DFT-r2SCAN run on orthorhombic MgZn2S3 (Cmc2_1) finished: density ρ = 3.37 g cm⁻³, E_compound − E_competing phases = 17 meV per atom, E_coh = 3.45 eV/atom
DFT-r2SCAN run on triclinic Ru5ZnAl7 (P-1), (310)-oriented surface finished: surface energy σ = 1.91 J/m^2